crystal; case; functional; remark; result
a-In-Zn-O (cation ratio In:Zn = 2:1); "O atom (bonded to 3 In and 1 Zn; 3.42 Å from the defect) at an O vacancy (charge 0; the missing O was bonded to 4 In; nearest metals In at 2.0 Å, In at 2.0 Å, In at 2.5 Å, In at 2.6 Å and In at 3.3 Å)"; DFT (r2SCAN); "not checked against measurements; a learned potential made the glass; it may ionize in a larger cell; includes a lasting rearrangement of the glass; with the core hole its sign may differ"; "O 1s binding energy shift in the initial-state approximation, relative to the O mean in the pristine film 0.17 eV; O 1s BE shift (initial state only, same atom, defective minus pristine) 0.20 eV"
a-Ga-Zn-O (cation ratio Ga:Zn = 5:1); O atom (neighbours Ga at 1.80 Å (which has 4 O), Ga at 1.83 Å (4 O), Zn at 2.03 Å (5 O)), undefected host, quenched structure no. 7; DFT (r2SCAN); "not checked against measurements; a learned potential made the glass"; O 1s binding energy shift in the initial-state approximation, relative to the O mean in the pristine film -0.46 eV